We ran DFT (r2SCAN) on LiMgTi2TaC2O3 (P3m1) and found that its density ρ is 6.18 g/cm^3, its energy relative to competing phases is 50 meV/atom, its cohesion energy is 6.49 eV/atom and its density of states at the Fermi level is 0.15 per eV per atom.
We ran hybrid DFT (HSE06) on Hg4As3P5 (P1) and found that its calculated smallest direct gap is 0.94 eV.
When Ba$_{3}$Al$_{2}$TiO$_{4}$(BO$_{3}$)$_{2}$F$_{2}$ (No. 38) is calculated with DFT (r2SCAN), the calculated energy band gap is 3.73 eV.
We ran DFT (r2SCAN) on the (10-13) facet of Hf$_{3}$MoAl$_{2}$ (No. 164) and found that its vacuum work function is 3.76 eV.
When Li$_{2}$BaGeSe$_{4}$ (No. 121) is calculated with hybrid DFT (HSE06), the calculated energy band gap is 2.27 eV. Measurements on it find a band gap of 2.4 eV (tetragonal).
When Ni$_{2}$BeSi$_{2}$ (No. 164) is calculated with DFT (r2SCAN), the electrical resistivity at 300 K is 7.0 μΩ-cm.
When AgCuHgGeTe$_{4}$ (No. 82) is calculated with r2SCAN+rVV10, the spectral width of the hyperbolic region is 0.00 eV, the metric chroma (C*) is 3, the L* is 63, the a* (redness/greenness) is 0.00, the yellowness (b*) is -3 and the α$_{sol}$ (flat surface) is 64 %.
We ran Ziman's formula (on r2SCAN's electron-phonon coupling, with PBEsol's spin-orbit correction) on ZrTaB4 (Immm) and found that its (1/ρ)(dρ/dT) of the phonon-limited resistivity at 300 K in r2SCAN with any SOC correction is 0.465 % per K.
We ran r2SCAN+DMFT at 600 K with a fixed double counting, paramagnetic, with an assumed rate for phonons on Mn$_{2}$FeAl (No. 44) and found that its DMFT resistivity at 600 K is 149 μΩ-cm and its DMFT thermopower in the paramagnetic state at 600 K is -1 μV/K.
When Cs$_{3}$NbTe$_{4}$ (No. 62) (temperature: 300) is calculated with r2SCAN+rVV10, the κ$_{L}$ along c at 300 K (r2SCAN-BTE) is 0.18 W/(m·K).
When TiRe$_{5}$O$_{18}$ (No. 164) is calculated with DFT (r2SCAN), the reflectance difference between polarizations at 633 nm is 3 points, the ⟨ε$_{2}$^inter⟩ (λ = 800–2500 nm) is 5.6, the volume-normalized absorption cross-section of a small spherical particle in water, averaged over λ = 700–1350 nm is 33.1 μm² per μm³ and the volume-normalized absorption cross-section of a small spherical particle in water, averaged over λ = 400–700 nm is 4.4 μm² per μm³.
When Sc$_{2}$PdSi$_{3}$ (No. 69) is calculated with r2SCAN, with a core hole, the average Pd 3d5/2 binding energy (core-hole method) is 337.40 eV and the site-to-site spread in Pd 3d5/2 binding energy (max − min) is 0.00 eV.